Within DFT-HSE06, interstitial N in MgO (Fm-3m) (remark: a lower state may be missing; the guest may have taken a host atom's site; a charge may not be stable; the host's gap may be too narrow; this method missed its lab check) is found to have a transition level above valence band (-1/-3) of 6.35 eV and a transition level below conduction band (-1/-3) of 0.18 eV. dissociative electron attachment to gas-phase SnCl3(O2CH) forming O2CH⁻ and SnCl3 was studied in r2SCAN-D4//ωB97X-D3(BJ) (remark: not checked against measurements), where its thermochemical threshold energy at 0 K equals 0.07 eV.